Within ωB97X-D3(BJ), the reactant adduct in the vapor-phase ligand-exchange step MoBr₄ + SiH(CH₃)₃ → MoHBr₃ + SiBr(CH₃)₃ (triplet) is found to have a Si-Br internuclear distance for the bond formed in going from reactants to products of 3.67 angstrom and a Mayer bond order of the Si–Br bond formed in the reaction of 0.02.